Calculations on Ge1 Se2 (P4$_{2}$/nmc, No. 137) with r2SCAN+rVV10 yield a net magnetization of 0.00 μ_B/atom.

Calculations on RbCeCuTe$_{4}$ (rubidium cerium copper telluride) (P4/nmm, No. 129) with r2SCAN+rVV10 yield a net magnetization of 0.14 μ_B/atom.

Calculations on rock-salt CaTe (Fm$\bar{3}$m, No. 225) with r2SCAN yield a net magnetization of 0.00 μ_B/atom.

Calculations on Ga$_{2}$AlSb$_{3}$ (gallium aluminum antimonide) (I$\bar{4}$m2, No. 119) with r2SCAN yield a net magnetization of 0.00 μ_B/atom.